Calculated properties

Mo3Te8W in P-6m2, No. 187, under uniaxial strain of -3% in the [11-20] direction, other dimensions fixed; rVV10; mean distance to the nearest neighbour: 2.749 Å; shortest distance from Te to its first shell of neighbours: 2.747 Å; longest distance from Te to its first shell of neighbours: 2.771 Å